Simulation summary

When a neutral W-on-Te antisite (site 3 of 4) in Nb2WSe2Te4 [P3m1] (36-atom cell, from the pure elements) is calculated with HSE06 (remark: doubtful: it includes the strain energy of another functional's geometry), the defect formation enthalpy ΔHf is 3.47 eV.
We ran mTASK on a (1 1 0) slab of Ni2CuAl3 [No. 123] (8.2 Å film) (remark: doubtful) and found that its DOS within ~0.2 eV of EF is 0.338 states/eV per atom.
When Li3Ag6Au2 [C2/m] is calculated with PET-OMAD-S (machine-learned potential), the bulk modulus K is 85 GPa.
We ran LDA on a (10-10) slab of CaY3 [No. 194] (12.6 Å film) and found that its work function Φ is 2.21 eV.
We ran PBEsol on a neutral missing silicon atom (v_Si) in NiSi2 [No. 139] (under -0.75% of biaxial strain in the (001) plane, 24-atom cell) and found that its average outward relaxation of the first-neighbor shell around the defect is 0.049 Å and its largest displacement magnitude among host-lattice atoms is 0.068 Å.
We ran HSE06+D3(BJ) on a sheet of Sc2Sb2Se3Te3 [Cm] (2 layers) and found that its computed band gap Eg is 0.38 eV.
When SrScAgSSe2 [No. 63] is calculated with r2SCAN, the electron effective mass is 0.75 m_0.
We ran PBEsol on the (100) surface of CsRbSb2S4 [C2] (19.7 Å film) and found that its ionization potential (IP) is 4.53 eV.
We ran HSE06 on the (11-20) surface of InBi [P63mc] (9.5 Å film) and found that its ionization potential (IP) is 4.62 eV.
We ran PBEsol+DMFT on Ti4C3O [No. 166] and found that its largest long-lived d-shell local moment in the paramagnetic state is 0.067 μB and its largest instantaneous d-electron local moment is 1.514 μB.
When vanadium at the titanium position in TiMo2Si2C5 [No. 160] (1 in 4) is calculated with PBEsol, the substitution energy E_sub is 0.30 eV.
When a two-dimensional crystal of Nb2WS5Se [No. 8] (2 layers) is calculated with HSE06+D3(BJ), the computed band gap Eg is 0.00 eV.
When KScTe4 [No. 125] is calculated with PBEsol, the bulk modulus K is 32 GPa.
When selenium at the bromine position (Se_Br) in Rb3ScBr6 [No. 148] (1 in 18) is calculated with PBEsol, the M_tot per cell is 1 μB and the largest local spin magnetic moment μ_spin is 0.427 μB.
We ran r2SCAN+D3(BJ)-ATM on a (1 1 0) slab of Zr2TiCu [No. 123] (8.7 Å film) and found that its work function Φ is 3.96 eV.
We ran r2SCAN on gallium at the zinc position (Ga_Zn) (6-fold site) in CaZn2 [No. 194] (1 in 24) and found that its DOS within ~0.4 eV of EF is 0.405 states/eV per atom.
We ran LDA on GaAl2C [No. 194] (remark: doubtful: it includes the strain energy of another functional's geometry) and found that its E_f is -0.05 eV/atom.
We ran r2SCAN on a two-dimensional crystal of MgCd2Cl6 and found that its CBM depth below vacuum is 3.47 eV.
When Fe substituting for Pd (site 2 of 2) in Na2Pd3O4 [Immm] (1 in 12) is calculated with r2SCAN, the substitution energy E_sub is -1.16 eV.
We ran r2SCAN+rVV10 on palladium at the copper position (Pd_Cu) in SrCuAs [No. 194] (1 in 8) and found that its computed energy of the lowest unoccupied state relative to the highest occupied state is 0.000 eV.
We ran PBEsol on calcium at the barium position (Ca_Ba) in BaAg2Sn2 [No. 139] (1 in 5) and found that its DOS within ~0.4 eV of EF is 0.374 states/eV per atom.
We ran rev-vdW-DF2 on a (1 0 0) slab of CoNi [No. 62] (8.5 Å film) and found that its work function Φ is 5.12 eV.
We ran PBEsol on Na substituting for Sr in CsSrCO3F [Amm2] (1 in 4) (remark: doubtful: it relaxed to a cell whose proportions differ from the given one's by over 8%) and found that its computed widest DOS gap near the Fermi level EF is 4.469 eV and its computed energy of the lowest unoccupied state relative to the highest occupied state is 0.122 eV.
When a neutral missing oxygen atom (v_O) in IrCoPbO6 [No. 149] (27-atom cell) is calculated with PBEsol, the DOS within ~0.4 eV of EF is 0.672 states/eV per atom, the spin polarization ratio near the Fermi energy is -3.00 % and the largest local spin magnetic moment μ_spin is 0.296 μB.